Simulation summary

formula	system	method	remark	Hf 4f7/2 CLS relative to Hf coordinated to 4 Cl in an isolated HfCl4 molecule [eV]
hydroxylated (-111) surface of monoclinic HfO2 with 2.3 terminal and 2.3 bridging OH groups per nm²	Hf atom (in Cl3Hf; bonded to 3 Cl, and to 3 O of the surface) of the adsorbed product of the step O-H* + HfCl4 → O-HfCl3* + HCl, surface coverage 0.76 nm⁻²	PBEsol ΔSCF on r²SCAN+rVV10 geometries	not checked against measurements; the product may have lower forms; less sure for a transition metal in a compound	-2.34